Computed values

α-cristobalite SiO2(101) surface with 4.9 single silanol groups per nm², band of the O-H stretch of weakly hydrogen-bonded OH bonded to Si (the higher in wavenumber of 2 such; 2 modes per cell) at the reacting site before the step O-HfCl3* + glycol → O-HfCl2(OCH2CH2OH)* + HCl (earlier: HfCl4 binds at O-H and loses Cl as HCl), cell area 1.6 nm² by PBEsol -> ⟨d⟩ of the stretching bonds 0.978 Å